Simulation summary

ThSrNa2Te4 (P2/m, monoclinic)
functional: r2SCAN + SOC
valence spin splitting: 0.00 meV
valence spin splitting coefficient α: 0.00 eV Å
conduction spin splitting: 0.00 meV
conduction spin splitting coefficient α: 0.00 eV Å